Calculated properties

HSE06 predicts that BaY2Hf4Se12 (P-31m) has a computed bandgap energy of 1.94 eV.